Calculated properties

Task: estimate the r2SCAN+rVV10 result for Y-doped monoclinic Hf0.5Zr0.5O2 (P21/c) with Y on 6.25% of cation sites and charge-compensating vacancies on 1.56% of O sites (in-plane lattice fixed to the polar phase's (001) plane at +2% biaxial strain, most stable orientation of this phase, one Hf15Zr15Y2O63 special quasirandom structure).
Answer: Q_Bader(Y), mean 2.24 e, Q_Bader(Hf), mean 2.72 e, Q_Bader(Zr), mean 2.68 e and Q_Bader(O), mean -1.36 e